Computed values

[r2SCAN on r2SCAN+rVV10 geometries] a free-standing (112) film of 8 cation layers cut from tetragonal (P42/nmc) Hf0.5Zr0.5O2, indexed on a 3.6 × 3.6 × 5.2 Å cell, Hf and Zr in alternate planes, with 1 × (O replaced by 2 Cl) on each face per 37 Å² cell (remark: not checked against measurements; it may have no barrier to the lower form; rough, as the bare film leaves this phase; only metastable): energy change from the bare film (per O replaced by 2 Cl, taking up HCl and giving off H2O, negative if favorable) = -2.278 eV
[r2SCAN on r2SCAN+rVV10 geometries] a free-standing (100) film of 6 cation layers cut from antipolar orthorhombic (Pbca) ZrO2, indexed on a 10.1 × 5.3 × 5.1 Å cell, with 1 × (O replaced by NH) on each face per 27 Å² cell (remark: not checked against measurements; the bare film is only metastable): energy change from the bare film (per O replaced by NH, taking up NH3 and giving off H2O, negative if favorable) = 1.244 eV
[r2SCAN+rVV10] freestanding HfO₂ membrane with (011) faces and 8 cation layers, derived from the polar oIII polymorph (Pca2_1), c as the polar axis, uptake of 1 NH₃ per surface in a 37 Å² cell (remark: not checked against measurements; includes the effect of the field from its faces' net charge; the bare film is only metastable; it may have no barrier to the lower form; only metastable): energy change from the bare film (per NH3 taken up, negative if favorable) = -1.509 eV